Computed values

rev-vdW-DF2 gives Rh(MeCp)(chd) adsorbed on Rh(211) precovered with 1.7 (MeCp) per nm² (1.78 nm² cell, chd: 1,3-cyclohexadiene) (remark: this method missed its lab check on clean surfaces; an adsorbed state may be short-lived; the layer has a lower arrangement that the search missed) an adsorption energy (negative values indicate binding) of -2.61 eV.

DD-PBE0 on r²SCAN+rVV10 geometries gives a (110) superlattice of rock-salt MgO and ZnO (2 and 2 cation planes in turn, stress-free, space group Pmmn) (remark: not checked against measurements) a calculated band gap of 5.07 eV.

LAK on r²SCAN geometries gives an O atom (bonded to 1 In and 2 Ga; 3.22 Å from the defect) at an O vacancy (charge +2; the missing O was bonded to 2 In and 2 Ga; nearest metals Ga at 2.1 Å, In at 2.3 Å, Ga at 2.4 Å, In at 2.7 Å and Ga at 3.3 Å) in a-In–Ga–Zn–O with cation ratio In:Ga:Zn = 2:3:1 (remark: such values missed their lab check; a learned potential made the glass) a ¹⁷O C_Q of 4.97 MHz.

r²SCAN+rVV10 gives the clean TaC(100) surface with an adsorbed Fe_6 cluster (lowest-energy non-flat-lying structure) a smallest Fe-Fe separation within the cluster of 2.35 Å, a closest contact with a surface C atom of 1.87 Å, a cluster net charge from Bader analysis of 0.66 e, a sum of the Hirshfeld spin moments of the cluster atoms of 18.0 μ_B and an adhesion energy relative to the free cluster frozen in its supported geometry (positive = bound) of 12.17 eV.

LAK on r²SCAN geometries predicts that an O atom (bonded to 1 In, 1 Ga and 1 Zn; 3.79 Å from the defect) at an O vacancy with one H 2.5 Å away (charge -1; as H on metal; the missing O was bonded to 2 In, 1 Ga and 1 Zn; the metals nearest to the vacant site are In at 1.8 Å, In at 1.9 Å, Ga at 2.3 Å, Zn at 2.5 Å and Zn at 3.7 Å) in a-In–Ga–Zn–O with cation ratio In:Ga:Zn = 1:3:2 (remark: such values missed their lab check; a learned potential made the glass; metals trap two of the electrons, and in HSE06 such forms are almost never as stable as charge +1) has a ¹⁷O C_Q of 3.67 MHz.

RPBE on rescaled r²SCAN geometries gives (001) cleavage with H occupying interstitial sites on the fracture plane in tetragonal MoSi2 (I4/mmm) (C11b structure, 2.44 H per nm² or 1 per 4 primitive cells of the plane, charge-neutral cell, cleaved between atomic planes 1.33 Å apart, Si-terminated on both sides) (remark: not checked against measurements) a relaxed ΔW_sep per H atom (bulk-to-surface E_seg, negative if embrittling) of -1.80 eV, a relative change in relaxed work of separation with respect to the pure crystal of -15.9 % and a relaxed cleavage energy (sum over both faces) of 3.66 J/m^2.

r2SCAN predicts that an Au dopant on a Zn site in zinc-blende ZnSe (net magnetization 1 μB (q = 0), 0 μB (q = -1)) (remark: from an extrapolated curve; such barriers missed their lab check, and real ones can be far lower) has a hole capture barrier Eb (classical, CCD, initial charge state q = -1) of 0.26 eV.

r²SCAN ΔSCF on HSE06 geometries predicts that a C atom (bonded to 3 Si at 1.80 to 1.82 Å; 1.9 Å from the defect's centre; 3.4 Å into the 4H-SiC from the interface at the C face (000-1) of 4H-SiC) at interstitial H (charge -1; 2.1 Å into the 4H-SiC from the interface at the C face (000-1) of 4H-SiC) in a stack of nitrided SiO2 on the polar faces of 4H-SiC (remark: atoms' shifts narrowly missed their lab check; one small model of the interface) has an EB(C 1s, with defect) − EB(C 1s, same atom without defect) of -2.00 eV.

PBE0-D3(BJ) on r²SCAN+rVV10 geometries predicts that the reaction Hf-O + CH3OH → Hf-OCH3 + H-O of one molecule with one Hf-O bond in amorphous phase of HfSiO4 (one representative bond of length 2.11 Å between the attacked Hf (bound to 6 O) and the departing O (bound to 1 Si and 2 Hf, at 92° and 135° to the bond)) (remark: barely checked against measurements; a learned potential made the glass; other bonds change too; probably about 0.2 eV too low, to judge by coupled cluster on molecules; the search is unsure in glasses with a metal; the attacked bond doesn't fully break) has a ΔE‡ (relative to the separated gas molecule and glass) of 1.56 eV and a barrier height from the molecule's lowest-energy configuration adjacent to the bond of 1.19 eV.

ωB97X-D3(BJ) gives the gas-phase formation of Co(SiCl3)(CO)3 and SiCl3CH2CHCH2 from Co(CH2CHCH2)(CO)3 and Si2Cl6 by silylation (remark: an atom bridges the metal and another atom in the product) a d(Si–C) of the new bond in the second product of 1.85 Å, a MBO(Si–C) for the new bond in the second product of 1.10 and a Hirshfeld (stockholder) charge on the second product's Si atom of 0.36 e.

r²SCAN on HSE06 geometries gives S on N's site next to a vacancy of Al in wurtzite AlN (P63mc) (charge -1, spin 1/2, about C1 symmetry, nucleus: S with 3 Al at 2.21 to 2.24 Å, part of the defect, 3.0 Å from the atom with the most spin) an e²Qq/h of ³³S of 3.87 MHz and a Voronoi spin population of the atom of 0.045 electrons.

rev-vdW-DF2 predicts that solid Mg(thf)(C5H5)2 (molecular crystal, space group C2/c, 2 formula units per primitive cell) (remark: this method missed its lab check on differences between like compounds) has a zero-point energy difference (gas − solid) of -6.3 kJ mol⁻¹.